First-principles data

Neutral Ge_Sn in SnGeO4 (Pnc2) (24-atom cell) was studied in HSE06@PBE, where its computed largest gap near E_F equals 2.777 eV and its computed ε(lowest unoccupied) − ε(highest occupied) equals 2.777 eV. Neutral Mg_Zn in MgZnO2 (R-3m) (under -1.5% of biaxial strain in the (0001) plane ({111} on the underlying cubic axes), 28-atom cell) was studied in HSE06+D3(BJ)-ATM, where its computed largest gap near E_F equals 4.742 eV and its computed ε(lowest unoccupied) − ε(highest occupied) equals 4.742 eV. Measurements on Mg0.5Zn0.5O (alloy) find a band gap of 4.5 eV (film).